Crystal & Symmetry & Functional & Result \\
\hline
intermetallic NiPdCu$_{6}$ & P4/mmm, tetragonal & r2SCAN & electrons per atom (filled shells, Ni 3d) 9.0; band centre from the Fermi level (filled shells, Ni 3d) -1.22 eV; electrons per atom (filled shells, Pd 4d) 9.5; band centre from the Fermi level (filled shells, Pd 4d) -3.02 eV; electrons per atom (filled shells, Cu 3d) 9.8; band centre from the Fermi level (filled shells, Cu 3d) -2.69 eV \\
K$_{2}$NiWO$_{10}$P$_{2}$ & P4$_{1}$2$_{1}$2, tetragonal & r2SCAN+U & electrons per atom (filled shells, K 3p) 6.0; band centre from the valence band top (filled shells, K 3p) -11.35 eV; electrons per atom (filled shells, Ni 3d) 8.2; band centre from the valence band top (filled shells, Ni 3d) -2.03 eV; electrons per atom (filled shells, W 5d) 3.0; band centre from the valence band top (filled shells, W 5d) -4.54 eV \\
zirconium indium sulfide (Zr$_{3}$InS) & Cmcm, orthorhombic & r2SCAN & electrons per atom (filled shells, Zr 4d) 3.1; band centre from the Fermi level (filled shells, Zr 4d) -1.99 eV; electrons per atom (filled shells, In 5s) 1.2; band centre from the Fermi level (filled shells, In 5s) -5.92 eV; electrons per atom (filled shells, In 5p) 2.5; band centre from the Fermi level (filled shells, In 5p) -2.05 eV \\
RaYbSi4N7 & P63mc & r2SCAN & electrons per atom (filled shells, Yb 5d) 1.4; band centre from the valence band top (filled shells, Yb 5d) -3.29 eV; electrons per atom (filled shells, Yb 4f) 13.1; band centre from the valence band top (filled shells, Yb 4f) -1.66 eV; electrons per atom (filled shells, Si 3p) 1.1; band centre from the valence band top (filled shells, Si 3p) -4.85 eV \\
MnCu$_{4}$Cl$_{6}$F & F$\bar{4}$3m, cubic & r2SCAN+U & electrons per atom (filled shells, Cu 3d) 9.7; band centre from the Fermi level (filled shells, Cu 3d) -1.05 eV; electrons per atom (filled shells, Mn 3d) 5.2; band centre from the Fermi level (filled shells, Mn 3d) -4.08 eV; electrons per atom (filled shells, Cl 3p) 5.6; band centre from the Fermi level (filled shells, Cl 3p) -4.17 eV \\
gadolinium iron nitride (Gd$_{2}$Fe$_{17}$N$_{3}$) & R$\bar{3}$m, rhombohedral & r2SCAN & electrons per atom (filled shells, Gd 5d) 2.2; band centre from the Fermi level (filled shells, Gd 5d) -2.70 eV; electrons per atom (filled shells, Gd 4f) 7.0; band centre from the Fermi level (filled shells, Gd 4f) -4.84 eV; electrons per atom (filled shells, Fe 3d) 6.7; band centre from the Fermi level (filled shells, Fe 3d) -2.69 eV \\
calcium gold germanide (Ca$_{6}$Au$_{5}$Ge) & Cmmm, orthorhombic & r2SCAN & electrons per atom (filled shells, Au 5d) 9.9; band centre from the Fermi level (filled shells, Au 5d) -4.63 eV; electrons per atom (filled shells, Ge 4s) 1.7; band centre from the Fermi level (filled shells, Ge 4s) -7.87 eV; electrons per atom (filled shells, Ge 4p) 4.1; band centre from the Fermi level (filled shells, Ge 4p) -1.42 eV \\
potassium bismuth fluoride (K$_{4}$BiF) & Cmcm, orthorhombic & r2SCAN+rVV10 & electrons per atom (filled shells, F 2p) 5.8; band centre from the valence band top (filled shells, F 2p) -5.45 eV \\
calcium lanthanum yttrium selenide (Ca$_{2}$LaYSe$_{4}$) & P2/m, monoclinic & r2SCAN+rVV10 & electrons per atom (filled shells, La 5d) 2.2; electrons per atom (filled shells, La 4f) 0.2; band centre from the Fermi level (filled shells, La 4f) -2.97 eV; electrons per atom (filled shells, Y 4d) 2.1; electrons per atom (filled shells, Se 4p) 4.9; band centre from the Fermi level (filled shells, Se 4p) -4.57 eV \\
barium strontium palladium oxide (BaSrPdO$_{3}$) & Imm2, orthorhombic & r2SCAN & electrons per atom (filled shells, Ba 5p) 5.8; band centre from the valence band top (filled shells, Ba 5p) -11.35 eV; electrons per atom (filled shells, Pd 4d) 8.6; band centre from the valence band top (filled shells, Pd 4d) -2.55 eV; electrons per atom (filled shells, O 2p) 5.2; band centre from the valence band top (filled shells, O 2p) -2.52 eV \\
V2CoRh9 & P4/mmm & r2SCAN & electrons per atom (filled shells, V 3d) 3.7; band centre from the Fermi level (filled shells, V 3d) -2.40 eV; electrons per atom (filled shells, Co 3d) 7.5; band centre from the Fermi level (filled shells, Co 3d) -3.02 eV; electrons per atom (filled shells, Rh 4d) 8.2; band centre from the Fermi level (filled shells, Rh 4d) -3.10 eV \\
lead gold neptunium oxide (Pb$_{2}$AuNpO$_{8}$) & C2/m, monoclinic & r2SCAN & electrons per atom (filled shells, Pb 6s) 1.2; band centre from the Fermi level (filled shells, Pb 6s) -7.42 eV; electrons per atom (filled shells, Pb 6p) 0.8; band centre from the Fermi level (filled shells, Pb 6p) -4.50 eV; electrons per atom (filled shells, Au 5d) 8.8; band centre from the Fermi level (filled shells, Au 5d) -4.19 eV \\
Ag6Zn2Ga3 & R-3m & r2SCAN & electrons per atom (filled shells, Ag 4d) 9.8; band centre from the Fermi level (filled shells, Ag 4d) -5.21 eV; electrons per atom (filled shells, Zn 3d) 10; band centre from the Fermi level (filled shells, Zn 3d) -7.76 eV; electrons per atom (filled shells, Ga 4s) 1.3; band centre from the Fermi level (filled shells, Ga 4s) -5.99 eV \\
intermetallic CaMg$_{4}$Pt$_{2}$ & P4$_{2}$/mnm, tetragonal & r2SCAN & electrons per atom (filled shells, Pt 5d) 9.5; band centre from the Fermi level (filled shells, Pt 5d) -3.18 eV \\
Nb$_{4}$GeC$_{2}$S & P$\bar{6}$m2, hexagonal & r2SCAN & electrons per atom (filled shells, C 2p) 3.2; band centre from the Fermi level (filled shells, C 2p) -4.84 eV; electrons per atom (filled shells, S 3p) 4.5; band centre from the Fermi level (filled shells, S 3p) -5.89 eV \\
Hf$_{2}$WO$_{12}$P$_{2}$ & Pbcn, orthorhombic & r2SCAN & electrons per atom (filled shells, O 2p) 4.9; band centre from the valence band top (filled shells, O 2p) -2.56 eV \\
Ba4SrAl5Sn & P-6m2 & r2SCAN & electrons per atom (filled shells, Sn 5p) 4.3; band centre from the Fermi level (filled shells, Sn 5p) -0.98 eV \\
intermetallic Sc$_{3}$Co$_{2}$Ga$_{7}$ & P2/m, monoclinic & r2SCAN & electrons per atom (filled shells, Ga 4p) 2.3; band centre from the Fermi level (filled shells, Ga 4p) -3.22 eV \\
LaInAl & Immm & r2SCAN & electrons per atom (filled shells, La 5d) 2.0; band centre from the Fermi level (filled shells, La 5d) -1.50 eV; electrons per atom (filled shells, La 4f) 0.1; band centre from the Fermi level (filled shells, La 4f) -1.28 eV; electrons per atom (filled shells, In 5s) 1.0; band centre from the Fermi level (filled shells, In 5s) -6.05 eV \\
iron tantalum sulfide (Fe$_{2}$TaS$_{3}$) & P2$_{1}$/m, monoclinic & r2SCAN+rVV10 & electrons per atom (filled shells, Fe 3d) 6.7; band centre from the Fermi level (filled shells, Fe 3d) -2.97 eV; electrons per atom (filled shells, Ta 5d) 4.0; electrons per atom (filled shells, S 3p) 4.6; band centre from the Fermi level (filled shells, S 3p) -4.58 eV \\
CaC2-type lutetium dicarbide & I4/mmm, tetragonal & r2SCAN & electrons per atom (filled shells, Lu 5d) 1.9; band centre from the Fermi level (filled shells, Lu 5d) -4.98 eV; electrons per atom (filled shells, Lu 4f) 14; band centre from the Fermi level (filled shells, Lu 4f) -5.22 eV; electrons per atom (filled shells, C 2p) 3.1; band centre from the Fermi level (filled shells, C 2p) -5.46 eV \\
intermetallic La$_{8}$PdAg$_{2}$ & C2/m, monoclinic & r2SCAN & electrons per atom (filled shells, Ag 4d) 9.7; band centre from the Fermi level (filled shells, Ag 4d) -5.16 eV \\
tantalum niobium germanide (Ta$_{2}$NbGe$_{6}$) & C222, orthorhombic & r2SCAN & electrons per atom (filled shells, Ta 5d) 4.2; band centre from the Fermi level (filled shells, Ta 5d) -2.86 eV; electrons per atom (filled shells, Nb 4d) 4.5; band centre from the Fermi level (filled shells, Nb 4d) -2.76 eV; electrons per atom (filled shells, Ge 4s) 1.3; band centre from the Fermi level (filled shells, Ge 4s) -9.00 eV \\
NiZr$_{2}$GeSi & C2/m, monoclinic & r2SCAN & electrons per atom (filled shells, Zr 4d) 3.1; band centre from the Fermi level (filled shells, Zr 4d) -2.28 eV; electrons per atom (filled shells, Ni 3d) 8.9; band centre from the Fermi level (filled shells, Ni 3d) -2.41 eV; electrons per atom (filled shells, Ge 4s) 1.4; band centre from the Fermi level (filled shells, Ge 4s) -9.48 eV \\